Simulation summary

the reaction cyclo[CH(O)CH2CH2CHCHCH2CH2CH]* → cyclo[CCH2CH2CH(O)CHCH2CH2CH]* + H* on Rh(211) | optB88-vdW//rev-vdW-DF2 (remark: not checked against measurements) | reaction energy (each species adsorbed separately) -0.23 eV
the reaction Ru(tmm)(CO)* → Ru(CO)* + tmm* on Ru(10-15), tmm: trimethylenemethane | RPBE//rev-vdW-DF2 (remark: this method puts whole depositions too far uphill) | reaction energy (each species adsorbed separately) 0.02 eV
CH3C(CH3)CH3* → CH3C(CH2)CH3* + H* on the Mo/N-terminated β-Mo2N(001) surface | optB88-vdW//rev-vdW-DF2 (remark: not checked against measurements) | reaction energy (each species adsorbed separately) -0.28 eV
the reaction HCOOH* → HCO* + OH* on Ir(211) | r²SCAN+rVV10//rev-vdW-DF2 (remark: not checked against measurements) | reaction energy (each species adsorbed separately) -1.03 eV
Ni(cyclo[CCHCHCHCH])* dissociation on Al/Ni-terminated NiAl(110) (yielding Ni* + cyclo[CCHCHCHCH]*) | rev-vdW-DF2 (remark: this method puts whole depositions too far uphill) | reaction energy (each species adsorbed separately) 0.65 eV
dried amorphous SiO2, with strained, exposed Si and 1.4 free OH per nm², reaction [C4H9S]* + Hf(NMe2)4 → NMe2* + [C4H9S]Hf(NMe2)3 (Hf(NMe2)4 = tetrakis(dimethylamido)hafnium) at a full inhibitor layer of butanethiol (bound by BuSH → C4H9S* + H*; 0.7 per nm²), 1.45 nm² cell | r²SCAN+rVV10 (remark: not checked against measurements; one patch of a glass that a learned potential made; the separated products may be too high; the slab has a lower form) | reaction energy (from the separated reactants to the separated products) -0.27 eV
fragmentation of cyclo[CH(SiH3)CHCHCHCH] into cyclopentadienyl and SiH3 (all species adsorbed) on the (021) plane of C49-TiSi2 (Si termination, axes ordered a < c < b) | RPBE//rev-vdW-DF2 (remark: not checked against measurements) | reaction energy (each species adsorbed separately) -0.21 eV
CHCHCCH* dissociation to CHCHCC* + H* at the (111) surface of copper | optB88-vdW//rev-vdW-DF2 (remark: not checked against measurements) | reaction energy (each species adsorbed separately) 0.35 eV
CH3F* dissociation to CH3* + F* at the (111) surface of molybdenum | r²SCAN+rVV10//rev-vdW-DF2 (remark: not checked against measurements) | reaction energy (each species adsorbed separately) -2.31 eV
the reaction NHNH* → 2 NH* on N/Ti-terminated TiN(100) | r²SCAN+rVV10//rev-vdW-DF2 (remark: not checked against measurements) | reaction energy (each species adsorbed separately) -0.27 eV
amorphous Si3N4 film surface with NH2 and NH site densities of 4.3 and 4.3 nm⁻², respectively, reaction [CHO2]* + MoCl5 → Cl* + [CHO2]MoCl4 at a full inhibitor layer of HCOOH (bound by HCOOH + NH2* → CHO2* + NH3; 4.3 per nm²), less one molecule per cell,, slab cell with a surface area of 1.16 nm² | optB88-vdW//r²SCAN+rVV10 (remark: not checked against measurements; its edge-sharing tetrahedra may be unusually reactive; one patch of a glass that a learned potential made; the slab has a lower form) | reaction energy (from the separated reactants to the adsorbed products) -0.30 eV
reaction Ni(CH2CHCH2)(Cp)* → Ni(CH2CHCH)(Cp)* + H* on Ni(111) | RPBE//rev-vdW-DF2 (remark: this method puts whole depositions too far uphill) | reaction energy (each species adsorbed separately) -1.20 eV
clean tungsten (110) surface, reaction Hf(OtBu)4 → Hf(OtBu)3* + OtBu* (Hf(OtBu)4 = tetrakis(tert-butoxo)hafnium) at a full inhibitor layer of ethanol (bound by EtOH → C2H5O* + ½ H2; 6.7 per nm²), less one molecule per cell,, slab cell with a surface area of 1.48 nm² | optB88-vdW//r²SCAN+rVV10 (remark: not checked against measurements; a product has no bond to the surface, and might desorb; includes a rearrangement of the surface; the inhibitors move aside, over an unknown barrier; the reference layer relaxed to a lower form) | reaction energy (from the separated reactants to the adsorbed products) 0.55 eV
the reaction SiHI* → SiH* + I* on Si-terminated CoSi2(111) | optB88-vdW//rev-vdW-DF2 (remark: not checked against measurements) | reaction energy (each species adsorbed separately) -0.17 eV
SiH2CH3(ads) → SiHCH3(ads) + H(ads) on Si-terminated tetragonal MoSi2(112) | optB88-vdW//rev-vdW-DF2 (remark: not checked against measurements) | reaction energy (each species adsorbed separately) -0.26 eV
SiCl2F* → SiClF* + Cl* on the Si-terminated TaSi2(10-12) surface | RPBE//rev-vdW-DF2 (remark: not checked against measurements) | reaction energy (each species adsorbed separately) -0.09 eV
amorphous Al2O3 with 7.2 OH per nm², reaction Hf(NO3)4 → Hf(NO3)3* + NO3*, 1.11 nm² cell | r²SCAN+rVV10 (remark: not checked against measurements; one patch of a glass that a learned potential made; other bonds change too; the slab has a lower form) | reaction energy (from the separated reactants to the adsorbed products, with the surface annealed) -1.85 eV
amorphous HfO2 with 6.7 OH per nm², reaction O-H* + HfCp2Me2 → O-Hf(C5H5)2Me* + CH4 (HfCp2Me2 = bis(cyclopentadienyl)dimethylhafnium) at a full inhibitor layer of butanethiol (bound by BuSH + OH* → C4H9S* + H2O; 3.3 per nm²), 1.19 nm² cell | rev-vdW-DF2//r²SCAN+rVV10 (remark: not checked against measurements; a surface atom is drawn up, over an unknown barrier; one patch of a glass that a learned potential made; the separated products may be too high) | reaction energy (from the separated reactants to the separated products) -0.63 eV
decomposition of chemisorbed or physisorbed HCN to surface-bound CN and H on Al/Rh-terminated RhAl(110) | optB88-vdW//rev-vdW-DF2 (remark: not checked against measurements) | reaction energy (each species adsorbed separately) -0.18 eV
Si0.5Ge0.5(100)(2×1) with one Cl per dimer atom, etch step (*Ge)(*Si)SiCl2 → the surface without it + SiCl2(g) (SiCl2 leaving; once the site has reacted with 1 HCl), A = 1.22 nm² per surface cell | HSE06-D3(BJ)//r²SCAN+rVV10 with a ωB97M-V cluster correction (remark: not checked against measurements; includes the strain of a crowded layer; one random arrangement of the alloy; the product is barely a minimum) | reaction energy (to the adsorbed products, before desorption) 2.31 eV
reaction Al(C2H5)2(Cp)* → Al(C2H5)2* + (Cp)* on Al-terminated Al3Ta(110) | optB88-vdW//rev-vdW-DF2 (remark: this method puts whole depositions too far uphill) | reaction energy (each species adsorbed separately) -0.62 eV
CH3C(CH)CH3* → CH3C(C)CH3* + H* on the Al-terminated Al3Ti(110) surface | r²SCAN+rVV10//rev-vdW-DF2 (remark: not checked against measurements) | reaction energy (each species adsorbed separately) 0.23 eV
reaction Al(N(CH3)2)2(acac)* → Al(N(CH3)2)(acac)* + N(CH3)2* on Al-terminated θ-CuAl2(001), acac: acetylacetonate | rev-vdW-DF2 (remark: this method puts whole depositions too far uphill) | reaction energy (each species adsorbed separately) -0.06 eV
Si(111), with one Cl on each top Si atom, etch step (*Si)SiCl3 + *Si-Cl → *Si-*Si + SiCl4(g), where the two that stay were already bonded before the step (SiCl4 leaving, with a neighbour's Cl; once the site has reacted with 2 HCl), 1.15 nm² cell | rev-vdW-DF2//r²SCAN+rVV10 (remark: not checked against measurements; includes the strain of a crowded layer) | reaction energy (to the separated products, at the best site found) -0.25 eV | reaction energy (to the adsorbed products, before desorption) -0.61 eV